First-principles data

compound  theory  net moment [μB/atom]
CsCl-type ScCd  r2SCAN  0.0